First-principles data

When vanadium on Se's site in free-standing monolayer 2H-WSe<sub>2</sub> is calculated with rev-vdW-DF2 (remark: not checked against measurements), the formation energy when neutral (from bcc V and solid Se) is 4.06 eV.
When substitutional defect Al_Mo in an unsupported 2H-MoS<sub>2</sub> sheet one monolayer thick is calculated with r2SCAN+rVV10 (remark: a lower bound, as the guest's own compounds aren't counted; not checked against measurements), the neutral dopant formation energy in Mo-rich conditions with fcc Al as the dopant reference is 3.18 eV and the neutral dopant formation energy in S-rich conditions with fcc Al as the dopant reference is 0.40 eV.
When Nb_W in free-standing monolayer 2H-WS<sub>2</sub> under 2% biaxial compressive strain is calculated with HSE06 (remark: depends on the cell's size; a lower bound, as the guest's own compounds aren't counted; not checked against measurements), the energy of formation when neutral, tungsten-rich, taking niobium from its bcc crystal is -0.34 eV and the energy of formation when neutral, sulfur-rich, taking niobium from its bcc crystal is -3.04 eV.